Task: estimate the r²SCAN result for MoZnAl2 (I-4m2).
Answer: lowest optical-branch frequency at the BZ center (negative for an imaginary mode) 152.8 1/cm